DFT results

[GGA-PBEsol] C4VZr3 (Pm-3m): electronic DOS in a window of about ±0.4 eV centered on the Fermi energy = 0.370 states/eV per atom
[GGA-PBEsol] C3NSc4 (Pm-3m), neutral C(i), cell size N_atoms = 32: electronic DOS in a window of about ±0.4 eV centered on the Fermi energy = 0.498 states/eV per atom
[GGA-PBE] Cu3Au-type MnNi3, neutral V(Ni), cell size N_atoms = 32: electronic DOS in a window of about ±0.4 eV centered on the Fermi energy = 1.077 states/eV per atom, spin polarization near the Fermi level = 2.06 %, total spin magnetic moment of the cell = 37.85 Bohr magnetons, highest spin moment of any atom = 3.334 Bohr magnetons
[r²SCAN] BaO6SrTa2 (P4/mmm), N(O) (site 1 of 3), with 16.7% nitrogen (remark: doubtful): electronic DOS in a window of about ±0.4 eV centered on the Fermi energy = 0.195 states/eV per atom
[TPSS] MoSi2-type CuHf2 (I4/mmm): electronic DOS in a window of about ±0.4 eV centered on the Fermi energy = 0.548 states/eV per atom
[GGA-PBEsol] GeNi2Pt2Si3 (Pm): electronic DOS in a window of about ±0.4 eV centered on the Fermi energy = 0.259 states/eV per atom
[LDA] In3Pd5 (Pbam): electronic DOS in a window of about ±0.4 eV centered on the Fermi energy = 0.344 states/eV per atom
[rev-vdW-DF2] MoNbSe4 (P-6m2), Cl(Se) (next to 3 Nb), with 6.25% chlorine: electronic DOS in a window of about ±0.4 eV centered on the Fermi energy = 0.301 states/eV per atom
[GGA-PBEsol] β-Ni2P2Th: electronic DOS in a window of about ±0.4 eV centered on the Fermi energy = 0.424 states/eV per atom
[GGA-PBE] HfTiSi2 (Pmc21), Ta substituting for Ti, 12.5% Ta (remark: doubtful: the average over energy may be far from the value at the Fermi level itself, and can even change the other way): electronic DOS in a window of about ±0.4 eV centered on the Fermi energy = 0.361 states/eV per atom
[GGA-PBE] tungsten (Im-3m), neutral N(i), cell size N_atoms = 32: electronic DOS in a window of about ±0.4 eV centered on the Fermi energy = 0.533 states/eV per atom
[r²SCAN] RuO2 (P42/mnm), Bi substituting for Ru, 25% Bi: electronic DOS in a window of about ±0.4 eV centered on the Fermi energy = 0.610 states/eV per atom
[GGA-PBEsol] rock-salt vanadium carbide (Fm-3m), Ti(V), with 25% titanium: electronic DOS in a window of about ±0.4 eV centered on the Fermi energy = 0.480 states/eV per atom
[r²SCAN] AgAu7 (Fm-3m): electronic DOS in a window of about ±0.4 eV centered on the Fermi energy = 0.270 states/eV per atom
[GGA-PBE] Fe2Co3 (I4/mmm), neutral Co vacancy (14-fold site), 25-atom cell: electronic DOS in a window of about ±0.4 eV centered on the Fermi energy = 0.772 states/eV per atom, spin polarization near the Fermi level = -58.49 %, total spin magnetic moment of the cell = 50.97 Bohr magnetons, highest spin moment of any atom = 2.774 Bohr magnetons
[r²SCAN] AgCu5Sn2 (Amm2): electronic DOS in a window of about ±0.4 eV centered on the Fermi energy = 0.246 states/eV per atom
[WC] Ba2FeNbO6 (P4/mmm), La substituting for Ba, 25% La (remark: not the ground state): electronic DOS in a window of about ±0.4 eV centered on the Fermi energy = 0.267 states/eV per atom, spin polarization near the Fermi level = -46.15 %, total spin magnetic moment of the cell = 7.589 Bohr magnetons, highest spin moment of any atom = 3.280 Bohr magnetons
[GGA-PBEsol] C6Ta5Zr (P-3m1), neutral C(i), cell size N_atoms = 36: electronic DOS in a window of about ±0.4 eV centered on the Fermi energy = 0.305 states/eV per atom
[vdW-DF] Ag2GaLi (Fm-3m), Sn(Ga), 1/8 substitution: electronic DOS in a window of about ±0.4 eV centered on the Fermi energy = 0.266 states/eV per atom
[r²SCAN] MoNiP2 (P63/mmc): electronic DOS in a window of about ±0.4 eV centered on the Fermi energy = 0.293 states/eV per atom
[r²SCAN] distorted 1T-niobium ditelluride, neutral V(Te) (site 3 of 3), cell size N_atoms = 27: electronic DOS in a window of about ±0.4 eV centered on the Fermi energy = 0.481 states/eV per atom
[LDA] CHfMo (P3m1), neutral V(Hf), cell size N_atoms = 27 (remark: doubtful: the average over energy may be far from the value at the Fermi level itself, and can even change the other way): electronic DOS in a window of about ±0.4 eV centered on the Fermi energy = 0.641 states/eV per atom
[GGA-PBE] CoNiPt (P3m1), Cu(Pt), 1/9 substitution: electronic DOS in a window of about ±0.4 eV centered on the Fermi energy = 1.222 states/eV per atom, spin polarization near the Fermi level = -65.63 %, total spin magnetic moment of the cell = 24.48 Bohr magnetons, highest spin moment of any atom = 1.898 Bohr magnetons
[WC] CrMoN2 (P3m1), C(N) (site 1 of 4), with 25% carbon (remark: doubtful): electronic DOS in a window of about ±0.4 eV centered on the Fermi energy = 0.491 states/eV per atom